formula, symmetry, functional, result
La₂NCl₂F, #72, r²SCAN, electron density of states mass 0.75 m_e; effective density of conduction states at 300 K 1.6e+19 per cm³; distance to the next conduction band 0.89 eV; hole mass 2.7 m_e; hole density of states mass 7.1 m_e; effective density of valence states at 300 K 4.7e+20 per cm³
Nb₂WO₇F, #65, HSE, sizes of the largest moments within atomic spheres (W) 0.42 μB
Ca3Cu3(PO4)4, P21/c, r²SCAN, calculated band gap 1.39 eV
Zr₃Ru₂Ir, #123, r²SCAN, mean interband ε2 from 800 to 2500 nm 38
Al₂(B₃O₇)(OH), #62, r²SCAN, elastic constant (C44) 53.2 GPa; elastic constant (C55) 35.1 GPa; elastic constant (C66) 30.0 GPa
BaSb₂Te₄, #63, HSE, calculated least direct gap 0.42 eV; calculated band gap with spin-orbit coupling 0.06 eV; calculated least direct gap with spin-orbit coupling 0.06 eV
Pd₃InSn₂, #11, r²SCAN, field gradient Vzz (In) 8.82 ×10²¹ V/m²; field gradient's asymmetry (In) 0.21; quadrupole coupling size (In) 165 MHz; highest NQR line (In) 27.4 MHz
Rh₆In₂C, #225, r²SCAN, interband ε2 (0.5 eV) 74; interband ε2 (0.75 eV) 54; interband ε2 (1 eV) 32; interband ε2 (1.25 eV) 29; interband ε2 (1.5 eV) 36; interband ε2 (2 eV) 28
Zr₄SbN₂S, #187, r²SCAN, states at Fermi level with spin-orbit coupling 0.31 per eV per atom
Sc8Ge3SeS4, R-3m, r²SCAN, "electrons per atom (filled shells, Sc 3d) 1.8; band centre from the Fermi level (filled shells, Sc 3d) -3.01 eV; electrons per atom (filled shells, Ge 4s) 1.4; band centre from the Fermi level (filled shells, Ge 4s) -8.67 eV; electrons per atom (filled shells, Ge 4p) 3.4; band centre from the Fermi level (filled shells, Ge 4p) -2.10 eV"
LaBiO₂Br₂, #99, HSE, calculated least direct gap 3.41 eV; calculated band gap with spin-orbit coupling 2.60 eV; calculated least direct gap with spin-orbit coupling 2.94 eV
Ti₂V₂Zn, #139, r²SCAN, log moment slope with log volume 6.02; hydrostatic bulk modulus 109 GPa